Calculated properties

We ran r²SCAN on a Si–In defect pair (Si_Ga–In_Ga) in GaN (charge +1, C1 symmetry, local vibrational mode: the 7th highest of 7, in a phonon gap) and found that its fraction of the mode's kinetic energy localized on the defect's Si atom is 0.41, its fractional contribution to the kinetic energy of the mode from one nitrogen atom located 1.79 Å from the defect silicon is 0.12, its fractional contribution to the kinetic energy of the mode from one nitrogen atom located 1.77 Å from the defect silicon is 0.06, its fractional contribution to the kinetic energy of the mode from one nitrogen atom located 1.78 Å from the defect silicon is 0.06, its fractional contribution to the kinetic energy of the mode from one nitrogen atom located 1.76 Å from the defect silicon is 0.05 and its angle between the c axis and the displacement of the defect Si atom is 5 degrees.
We ran r²SCAN on Al on Ge's site next to interstitial Li in diamond-cubic Ge (Fd-3m) (at the measured lattice, charge 0, C3v symmetry, local vibrational mode: the 4th highest of 4, shared by the defect's Al and Li) and found that its fraction of the mode's kinetic energy localized on the defect's Li atom is 0.58, its fraction of the mode's kinetic energy localized on the defect's Al atom is 0.14, its kinetic energy fraction of the mode localized on a Ge neighbor at 2.40 Å from the defect Al is 0.11, its kinetic energy fraction of the mode localised on the largest contributor of the 3 Ge neighbours at 2.55 Å from the defect Li is 0.04, its mode KE fraction on one Ge at 2.55 Å from defect Li (2nd highest of 3 values) is 0.03 and its mode KE fraction on one Ge at 2.55 Å from defect Li (3rd highest of 3 values) is 0.03.
When a C–Al defect pair (C_O–Al_Hf) in ordered Hf₀.₅Zr₀.₅O₂ (Pc, monoclinic) (polar orthorhombic phase, Hf and Zr in alternate (001) planes, charge +3, at a 3-fold site of O, C1 symmetry, local vibrational mode: the 2nd highest of 3, an asymmetric O-C-O stretch) is calculated with r²SCAN, the fraction of the mode's kinetic energy localized on the defect's C atom is 0.67, the fractional contribution to the kinetic energy of the mode from one oxygen atom located 1.30 Å from the defect carbon is 0.25 and the fractional contribution to the kinetic energy of the mode from one oxygen atom located 1.29 Å from the defect carbon is 0.07.
When a H–H defect pair (Hᵢ–Hᵢ) in o-HfO₂ (Pca2₁, orthorhombic) (charge -2, C1 symmetry, local vibrational mode: the 4th highest of 6) is calculated with r²SCAN, the mode kinetic energy fraction on the defect H with the shorter nearest-neighbor H–Hf distance is 0.94, the fraction of the mode's kinetic energy on the defect H atom that is farther from its nearest Hf is 0.03 and the fractional contribution to the kinetic energy of the mode from one oxygen atom located 2.16 Å from the defect hydrogen is 0.02.
When a Si–Ag defect pair (Si_Zn–Ag_Zn) in ZnO (charge +1, C1 symmetry, local vibrational mode: the highest of 5, mainly a stretch of O-Si) is calculated with r²SCAN, the fractional contribution to the kinetic energy of the mode from one oxygen atom located 1.63 Å from the defect silicon is 0.55, the fraction of the mode's kinetic energy localized on the defect's Si atom is 0.41 and the angle between the c axis and the displacement of the defect Si atom is 67 degrees.
We ran r²SCAN on a P–Mo defect pair (P_Se–Mo_W) in 2H-WSe₂ (2H polytype, at the measured lattice, charge 0, Cs symmetry, local vibrational mode: the 2nd highest of 3, mainly a stretch of W-P) and found that its fraction of the mode's kinetic energy localized on the defect's P atom is 0.86, its kinetic energy fraction of the mode localized on a W neighbor at 2.40 Å from the defect P is 0.09, its kinetic energy fraction of the mode localized on a Mo neighbor at 2.40 Å from the defect P is 0.02 and its angle between the c axis and the displacement of the defect P atom is 60 degrees.
We ran r²SCAN on a B–B defect pair (B_Si–B_Si) in β-SiC (3C polytype, charge -1, Cs symmetry, local vibrational mode: the 4th highest of 4, in a phonon gap) and found that its higher of the kinetic energy distribution (KED) fractions for the 2 carbon atoms 1.76 Å from the defect's boron is 0.34, its fraction of the mode's kinetic energy on a C atom 1.76 Å from the defect's B atom (smaller fraction of 2 such atoms) is 0.28 and its fraction of the mode's kinetic energy on the defect B atom that is farther from its nearest C is 0.16.
We ran r²SCAN on B on Al's site next to Y on Al's site in wurtzite AlN (P63mc) (charge +1, Cs symmetry, local vibrational mode: the highest of 2, mainly a stretch of N-B) and found that its fraction of the mode's kinetic energy localized on the defect's B atom is 0.61, its fractional contribution to the kinetic energy of the mode from one nitrogen atom located 1.46 Å from the defect boron is 0.33 and its angle between the c axis and the displacement of the defect B atom is 10 degrees.
We ran r²SCAN on a P–Be defect pair (P_In–Be_In) in InP (charge 0, Cs symmetry, local vibrational mode: the 8th highest of 13 found about its light atoms, mostly of atoms other than the defect's Be and P, in a phonon gap) (remark: further local modes may be missing) and found that its mode KE fraction on P at 2.28 Å from the defect P (maximum over 2 such atoms) is 0.32, its kinetic energy distribution (KED) fraction of the mode for P at 2.28 Å from the defect P (lower-share atom of 2) is 0.29, its fractional contribution to the mode kinetic energy from one P neighbor 2.31 Å from the defect's P is 0.22 and its kinetic energy fraction of the mode localized on a P neighbor at 2.24 Å from the defect Be is 0.03.
We ran r²SCAN on N on O's site next to P on Ge's site in α-quartz GeO2 (P3121) (charge 0, C1 symmetry, local vibrational mode: the 4th highest of 7, in a phonon gap) and found that its fraction of the mode's kinetic energy localized on the defect's P atom is 0.29, its fractional contribution to the mode's kinetic energy from the largest contributor of 3 oxygen atoms 1.58 Å from the defect's phosphorus is 0.25, its proportion of the vibrational mode's kinetic energy carried by an O neighbour 1.58 Å away from the P of the defect (2nd greatest share of 3 such neighbours) is 0.14, its fraction of the mode's kinetic energy on an O atom 1.58 Å from the defect's P (3rd largest fraction among 3 such atoms) is 0.14, its squared amplitude of the normalized mass-weighted eigenvector on a Ge atom close to the defect is 0.06 and its fraction of the mode's kinetic energy localized on the defect's N atom is 0.04.
When interstitial C next to interstitial C in C (Fd-3m) (charge -1, C1 symmetry, local vibrational mode: the 4th highest of 9 found about its light atoms) is calculated with r²SCAN, the share of the mode's kinetic energy on the defect's C with the shorter distance to its nearest C is 0.45, the fractional contribution to the mode kinetic energy from one C neighbor 1.36 Å from the defect's C is 0.23, the fractional contribution to the mode kinetic energy from one C neighbor 1.40 Å from the defect's C is 0.12, the fractional contribution to the mode kinetic energy from one C neighbor 1.28 Å from the defect's C is 0.11 and the θ from ⟨111⟩ of the vibrational motion, defect C with the shorter distance to its nearest C is 12 degrees.